Computed values

Ge2Ga2Te5 (P-3m1), +2% biaxial strain in the (0001) plane by rev-vdW-DF2 -> strain normal to the (0001) plane -2.634 %
Hf2WMo2C5 (R-3m), -3% (0001) biaxial strain by PBEsol -> strain normal to the (0001) plane 3.196 %
Bi2MnFeO6 (R3), +2% biaxial strain in the (0001) plane by PBEsol -> strain normal to the (0001) plane -2.549 %
Cr2WHfN4 (P3m1), -3% (0001) biaxial strain by PBEsol (remark: doubtful) -> strain normal to the (0001) plane 1.604 %
AlTiGeN (P-6m2), -1% (0001) biaxial strain by rev-vdW-DF2 -> strain normal to the (0001) plane 0.527 %
InGaAl2O6 (R3), -0.5% biaxial strain in the (0001) plane by PBE -> strain normal to the (0001) plane 0.320 %
SrCu2As2 (P-3m1), -2.4% (0001) biaxial strain by r2SCAN -> strain normal to the (0001) plane 2.448 %
Ag3AuI4 (P3m1), -1.5% (0001) biaxial strain by PBE+D3(BJ) -> strain normal to the (0001) plane 1.050 %
MoSeTe (P-6m2), +2.4% (0001) biaxial strain by rev-vdW-DF2 -> strain normal to the (0001) plane -1.184 %
La2MgIn9 (P-3m1), +3% biaxial strain in the (0001) plane by r2SCAN -> strain normal to the (0001) plane -2.134 %
ScZnInO4 (R3m), +1% biaxial strain in the (0001) plane by PBE -> strain normal to the (0001) plane -0.818 %
D019 YAl3 (P63/mmc), -3.6% biaxial strain in the (0001) plane by PBEsol -> strain normal to the (0001) plane 3.331 %
Li6CS (P-6m2), +1.5% biaxial strain in the (0001) plane by PBE -> strain normal to the (0001) plane -0.173 %
WTiSSe3 (P3m1), +3% (0001) biaxial strain by PBE+D3(BJ) -> strain normal to the (0001) plane -1.167 %
Na2TaNbO6 (R3), +2% (0001) biaxial strain by PBE -> strain normal to the (0001) plane -1.056 %
CuPt-ordered Ga0.5Al0.5As, +2% (0001) biaxial strain by PBE -> strain normal to the (0001) plane -0.863 %
Ru3SiGe4 (P3m1), -2.25% (0001) biaxial strain by r2SCAN -> strain normal to the (0001) plane 2.167 %
Ag2SiTeO6 (R3), +2.4% biaxial strain in the (0001) plane by LDA -> strain normal to the (0001) plane -2.558 %
CrTiNbN3 (P3m1), -3% (0001) biaxial strain by PBE -> strain normal to the (0001) plane 2.879 %
BaCaSb4O12 (P-31m), +1.6% (0001) biaxial strain by PBEsol -> strain normal to the (0001) plane -1.597 %
Hf2ZrTiSe8 (P-3m1), -1.2% (0001) biaxial strain by r2SCAN+D3(BJ) -> strain normal to the (0001) plane 0.537 %
BiIn3O6 (R3), -1% (0001) biaxial strain by PBEsol -> strain normal to the (0001) plane 1.255 %
MoReS2Te2 (P3m1), -1.5% (0001) biaxial strain by PBE+D3(BJ) -> strain normal to the (0001) plane 1.021 %
rhombohedral La2Ni7, +2% (0001) biaxial strain by PBEsol -> strain normal to the (0001) plane -1.699 %